First-principles data

monoclinic Lu2O3 in C2/m was studied in r2SCAN, where its shear modulus equals 77 GPa and its Young's modulus equals 202 GPa. As measured, Lu2O3 (Mn2O3 type, Ia-3) has a shear modulus of 69.31 GPa (polycrystal, 293 K, 96% dense, resonance). As measured, Lu2O3 (cubic, Ia-3) has a Young's modulus of 180 GPa. MnP-type rhodium monoarsenide was studied in LDA, where its density equals 9.84 g/cm³, its energy above competing phases equals -6 meV/atom and its states at Fermi level equals 0.46 per eV per atom. Experimentally, it has a density of 9.72 g/cm³ (cherepanovite). Within r2SCAN+rVV10, the (112) surface of NdPdBi2 in P4/nmm is found to have a surface energy of 0.9 J/m². a (01-14)-oriented GaAl<sub>2</sub>P<sub>3</sub> surface in P3m1 was studied in r2SCAN, where its surface energy equals 1.0 J/m². CuHg<sub>2</sub>AlSe<sub>4</sub> in I-4 was studied in HSE06, where its lattice thermal conductivity along a at 300 K by the Boltzmann equation in HSE06 equals 1.05 W/(m K), its lattice thermal conductivity along b at 300 K by the Boltzmann equation in HSE06 equals 1.05 W/(m K), its lattice thermal conductivity along c at 300 K by the Boltzmann equation in HSE06 equals 1.09 W/(m K), its free path beyond which half of the heat is carried at 300 K by the Boltzmann equation in HSE06 equals 83.9 nm, its mean lattice thermal conductivity with one isotope of each element at 300 K by the Boltzmann equation in HSE06 equals 1.07 W/(m K) and its share of the heat-carrying phonons' scattering that is by four-phonon collisions in HSE06 at 300 K equals 31 %. Within r2SCAN+rVV10, a (0001)-oriented 2H-tungsten disulfide surface is found to have a surface energy of 0.2 J/m². Within r2SCAN, FeCo4Ni8 in I4/m is found to have a volume of 11 Å³ per atom. Within r2SCAN, Th2Cu2Sn in P4/mbm is found to have a volume of 23 Å³ per atom.